DFT results

| Crystal | Case | Theory | Remark | s-channel spin population in the atom's projector augmented-wave sphere [electrons] | Spin-up minus spin-down p occupancy of the atom's PAW sphere [electrons] | Atomic d spin population ρd within the PAW radius [electrons] |
|---|---|---|---|---|---|---|
| low-density amorphous structure of InGaZnO₄ at 5.53 grams per cubic centimetre | Zn atom (neighbours O at 1.94, 1.99, 2.01 and 2.02 Å; nearest metal Zn at 2.92 Å; 2.48 Å from the defect) at interstitial H (charge 0; as H on metal; nearest metals Zn at 1.8 Å, Zn at 1.8 Å, Zn at 2.5 Å, Zn at 2.6 Å and Ga at 2.8 Å) | HSE06 on r²SCAN geometries | a learned potential made the glass; the structure isn't a minimum in HSE06; this form is never the stable one in HSE06 | -0.002 | -0.002 | 0.003 |
| amorphous In-Ga-Zn-O (In:Ga:Zn = 3:2:1) | Ga atom (neighbours O at 1.80, 1.80 and 1.87 Å; nearest metal In at 2.99 Å; 2.08 Å from the defect) at an O vacancy (charge +1; the missing O was bonded to 1 In and 2 Ga; nearest metals Ga at 1.8 Å, Ga at 2.1 Å, In at 2.6 Å, Ga at 3.3 Å and Zn at 3.6 Å) | HSE06 on r²SCAN geometries | a learned potential made the glass; it may ionize in a larger cell; this form is never the stable one in HSE06 | 0.018 | 0.024 | 0.009 |
| amorphous InGaO_x (In/Ga = 1/2) | Ga atom (neighbours O at 1.82, 1.86 and 1.95 Å; H at 1.58 Å; nearest metal Ga at 2.91 Å; 1.58 Å from the defect) at an O vacancy holding one H (charge 0; as H on metal; the missing O was bonded to 2 Ga; nearest metals Ga at 1.6 Å, Ga at 1.9 Å, Ga at 2.6 Å, In at 3.2 Å and Ga at 3.5 Å) | LAK on r²SCAN geometries | a learned potential made the glass; it may ionize in a larger cell; this form is never the stable one in HSE06 | -0.011 | 0.003 | 0.018 |
| amorphous InZnO_x (In/Zn = 1/5) | In atom (neighbours O at 2.11, 2.16, 2.17, 2.34, 2.35 and 2.43 Å; nearest metal Zn at 2.99 Å; 4.33 Å from the defect) at an O vacancy (charge +1; the missing O was bonded to 3 In; nearest metals In at 1.9 Å, In at 2.2 Å, In at 2.9 Å, Zn at 3.1 Å and Zn at 3.2 Å) | r2SCAN | a learned potential made the glass; it may ionize in a larger cell; this form is never the stable one in HSE06 | 0.003 | 0.001 | 0.000 |